Computed values

Task: estimate the hybrid DFT (HSE06) result for Cd on Si's site in diamond cubic Si (Fd-3m) (charge -1, spin 1/2, about Cs symmetry, nucleus: Si with 3 Si at 2.32 to 2.33 Å and 1 Cd at 2.61 Å, with the most spin) (remark: sensitive to the k-mesh).
Answer: net spin within the atom's Voronoi cell 0.349 electrons, s-projected spin magnetization within the atom's PAW sphere 0.016 electrons, p-orbital spin population in the atom's PAW sphere 0.136 electrons and d contribution to the site's PAW-sphere spin magnetisation 0.001 electrons